Simulation summary

Al on Zr's site next to C on O's site in monoclinic ZrO2 (P21/c) (charge 0, spin 1/2, on the O site with 3 Zr at a mean 2.09 Å, about C1 symmetry, nucleus: Zr with 7 O at 2.03 to 2.34 Å, 3.31 Å from the atom with the most spin) was studied in HSE06 (remark: this charge is never the stable one), where its ⁹¹Zr quadrupole coupling constant CQ equals 29.6 MHz, its asymmetry parameter of the electric-field-gradient (EFG) tensor equals 0.65, its site spin magnetisation (Voronoi-cell integration) equals 0.012 electrons, its integrated s spin density inside the atomic PAW sphere equals 0.002 electrons, its atomic p spin population ρp (PAW sphere) equals 0.001 electrons and its Nd↑ − Nd↓ in the atom's PAW sphere equals 0.009 electrons.
Within PBEsol on r2SCAN+rVV10 geometries, a Pca2_1 Hf0.5Zr0.5O2 (010) slab in vacuum (6 cation layers) (polar axis c, Hf and Zr in alternate planes, 2×1 cell, bare, doped with 1 Sr for Hf and 1 O vacancy per 53 Å² cell, dopants in the second cation layer) (remark: the same calculation in r2SCAN+rVV10 missed its lab check; includes a lasting rearrangement of the host with the dopants in the middle; includes a rearrangement of a face with the dopants in the middle) is found to have an E_seg relative to the middle of the film (negative means favorable) of 0.167 eV per Sr.
Within r2SCAN, a Ga atom (bonded to 5 O; to 4 O without the defect; 2.45 Å from the defect) at interstitial H (charge +1; as a hydroxyl; nearest metals Ga at 2.4 Å, Ga at 2.6 Å, In at 2.8 Å, In at 3.1 Å and Zn at 3.3 Å) in InGaZnO4 (amorphous, low density, 5.24 g/cm³) (remark: not checked against measurements; a learned potential made the glass; includes a lasting rearrangement of the glass; without the cell's charged background, about 0.2 eV higher per unit of positive charge; with the core hole its sign may differ) is found to have an initial-state Ga 1s binding energy relative to the average for gallium in the defect-free film of 0.13 eV and an initial-state Ga 1s core-level binding energy shift relative to the same atom in the defect-free structure of 0.27 eV.
Within r2SCAN+rVV10, tetragonal (P42/nmc) ZrO2 co-doped with Y on 12.5% and Si on 6.25% of the cation sites, with compensating vacancies on 3.12% of the O sites (fully relaxed Zr26Y4Si2O62 supercell, one special quasi-random structure) (remark: the tetragonal cell is distorted, and is tetragonal only on average) is found to have a Born effective charge Z* of Y (average) of 3.95 e, a Born effective charge Z* of Zr (average) of 5.35 e, a Born effective charge Z* of Si (average) of 3.62 e and a Born effective charge Z* of O (average) of -2.62 e.